compound, system, method, shortest nonbonded distance from adsorbate Ga to surface O [Å]
"GaEt3 adsorbed on bare α-quartz SiO2(0001), closed by siloxane bridges", "intact molecule, surface coverage 0.70 nm^-2", r2SCAN+rVV10, 2.87